Sr3MgIn2 (P4/mmm) by HSE06 hybrid DFT (remark: doubtful) => average DOS within approximately ±0.2 eV of the Fermi level 0.607 states/eV per atom
Sc₂HfP₂ (P4/mbm), (1 0 1)-oriented surface, 12.7 Å thick film by optB88-vdW => average DOS within approximately ±0.2 eV of the Fermi level 0.856 states/eV per atom
Sr₂LaRh (R3m), (11-20)-oriented surface, 4.1 Å thick film by HSE03 (remark: doubtful: the cells may differ in a second way, such as a distortion that only some of them made, so their differences needn't come from the stated change) => average DOS within approximately ±0.2 eV of the Fermi level 1.144 states/eV per atom
Sn₂Si₅C (Cm), (0 1 0)-oriented surface, 7.7 Å thick film by r2SCAN meta-GGA => average DOS within approximately ±0.2 eV of the Fermi level 0.173 states/eV per atom
HfNb2Sb (Cmcm) by DFT (PBEsol) => average DOS within approximately ±0.2 eV of the Fermi level 0.710 states/eV per atom
Mg₆RhBi₂ (P-62m), (10-10)-oriented surface, 7.0 Å thick film by r2SCAN meta-GGA => average DOS within approximately ±0.2 eV of the Fermi level 0.204 states/eV per atom
AgInBi (F-43m), (1 1 0)-oriented surface, 9.6 Å thick film by r2SCAN meta-GGA (remark: doubtful) => average DOS within approximately ±0.2 eV of the Fermi level 0.539 states/eV per atom
Ti₅Se₄ (I4/m) by OFR2 => average DOS within approximately ±0.2 eV of the Fermi level 0.755 states/eV per atom
SrAuBi (F-43m), (1 1 0)-oriented surface, 10.0 Å thick film by DFT (PBEsol) => average DOS within approximately ±0.2 eV of the Fermi level 0.149 states/eV per atom
tantalum diselenide (R-3m), isolated sheet, 3-layer slab by HSEsol => average DOS within approximately ±0.2 eV of the Fermi level 0.467 states/eV per atom
BaSr2Zn4 (Immm), (100) surface, 4.4 Å film by r2SCAN+SOC => average DOS within approximately ±0.2 eV of the Fermi level 0.965 states/eV per atom
YIr₂GaSi (P4/nmm), (1 0 0)-oriented surface, 4.1 Å thick film by HSE12s (remark: doubtful) => average DOS within approximately ±0.2 eV of the Fermi level 0.278 states/eV per atom
MgFe4Rh5 (P4/mmm), (110) surface, 6.3 Å film by HSE03 => average DOS within approximately ±0.2 eV of the Fermi level 0.405 states/eV per atom, degree of spin polarisation around EF -49.67 %, largest local magnetic moment (spin contribution) 3.667 Bohr magnetons
CaNi₂SiAs (I4mm), (1 0 0)-oriented surface, 7.9 Å thick film by BLYP => average DOS within approximately ±0.2 eV of the Fermi level 0.603 states/eV per atom
Pt5Al (P4/mmm), (110) surface, 9.8 Å film by rev-vdW-DF2 => average DOS within approximately ±0.2 eV of the Fermi level 1.066 states/eV per atom
CaLa4Zn5 (P4/mmm) by HSE06 hybrid DFT => average DOS within approximately ±0.2 eV of the Fermi level 0.729 states/eV per atom